Calculated properties

H8N2IBr [P4mm, #99] / DFT (r2SCAN) (remark: doubtful: it includes the strain energy of another functional's geometry) / energy of mixing from H4NI and H4NBr in the P4/nmm structure: 3.035 meV/atom